{"compound": "gas-phase ion-pair formation e⁻ + GeCl3(dmp) → GeCl3⁻ + dmp⁺ (rearranged) + e⁻", "system": "dmp: 3-dimethylaminopropyl", "method": "B2GP-PLYP-D3(BJ)//ωB97X-D3(BJ)", "remark": "not checked against measurements", "Eth (thermochemical, 0 K) [eV]": 4.55}
{"compound": "gas-phase reaction e + Ti(SH)2 → SH⁺ + Ti(SH) + 2e", "method": "B2GP-PLYP-D3(BJ)//ωB97X-D3(BJ)", "remark": "not checked against measurements", "Eth (thermochemical, 0 K) [eV]": 14.06}
{"compound": "gas-phase dissociative ionization e⁻ + Ta(OMe)4 → Ta(OMe)3⁺ + OCH3 + 2 e⁻", "method": "r2SCAN-D4//ωB97X-D3(BJ)", "remark": "not checked against measurements", "Eth (thermochemical, 0 K) [eV]": 9.44}
{"compound": "dipolar dissociation (DD) channel e⁻ + SbOBr2 → Br⁻ + [SbOBr]⁺ + e⁻ (gas phase)", "method": "PBE0-D3(BJ)//ωB97X-D3(BJ)", "remark": "not checked against measurements", "Eth (thermochemical, 0 K) [eV]": 7.78}